Calculated properties

DFT-PBEsol predicts that a (0 1 0) slab of monoclinic VNiGe (vanadium nickel germanide) (P2₁/m) (10.1 Å film) has an electronic DOS in a window of about ±0.2 eV centered on the Fermi energy of 0.776 states/eV per atom.
r2SCAN+rVV10+SOC predicts that As substituting for S (next to 2 Mo and 1 V) in ZrMo2VS8 (Pmm2) (1 in 16) has a ΔE_sub of 1.89 eV.